[CCSD(T)//PBE0-D3(BJ)] gas-phase reaction Ti(OMe)4 + SiH4 → TiH(OMe)3 + SiH3(OMe) (remark: not checked against measurements; the saddle lies below the separated products; a lower saddle may have been missed): enthalpy of activation at 298 K (one step, relative to separated reactants) = 42.7 kJ/mol
[PW6B95-D3(BJ)//ωB97X-D3(BJ)] the gas-phase protolysis ZrCl4 + N2H4 → Zr(NH2NH)Cl3 + HCl (remark: the same calculation in ωB97M-V missed its lab check on activation energies; the saddle lies below the separated products): enthalpy barrier at 298 K with respect to the free reactants on the singlet potential energy surface = 15.8 kJ/mol